DFT results

single vanadium atom on the (110) face of copper by r2SCAN+rVV10 (remark: this method missed its lab check on metal adatoms; the adatom is metastable, as it's lower once it enters or rearranges the surface) -> ΔE_ads from the free atom (negative = exothermic) -3.486 eV
a single Ag adatom on Au(111) under 3% of biaxial tension by PBEsol (remark: the same calculation in r2SCAN+rVV10 missed its lab check on metal adatoms) -> ΔE_ads from the free atom (negative = exothermic) -2.538 eV
single Ni atom adsorbed on Ta(110) at a biaxial strain of −3% by RPBE (remark: the same calculation in r2SCAN+rVV10 missed its lab check on metal adatoms) -> ΔE_ads from the free atom (negative = exothermic) -4.577 eV
a single Ta adatom on bare NiAl(110) by r2SCAN+rVV10 (remark: this method missed its lab check on metal adatoms) -> ΔE_ads from the free atom (negative = exothermic) -5.300 eV
a single C adatom on Rh(111) by RPBE (remark: not checked against measurements) -> ΔE_ads from the free atom (negative = exothermic) -6.999 eV
one Ge atom adsorbed on a monolayer of h-BN by PBEsol (remark: not checked against measurements) -> ΔE_ads from the free atom (negative = exothermic) -0.689 eV
single nickel atom on the (0001) face of rhenium by PBEsol (remark: the same calculation in r2SCAN+rVV10 missed its lab check on metal adatoms) -> ΔE_ads from the free atom (negative = exothermic) -4.957 eV
lone carbon adatom on bare cubic-phase TaN(100) with a distorted structure by r2SCAN+rVV10 (remark: not checked against measurements; the adatom is metastable, as it's lower once it enters or rearranges the surface; the slab's magnetism may be an artefact; a soft, vacancy-free slab, unlike the real crystal) -> ΔE_ads from the free atom (negative = exothermic) -7.297 eV
single nitrogen adatom on a bare InAs(110) surface by r2SCAN+rVV10 (remark: not checked against measurements; the adatom is metastable, as it's lower once it enters or rearranges the surface) -> ΔE_ads from the free atom (negative = exothermic) -2.353 eV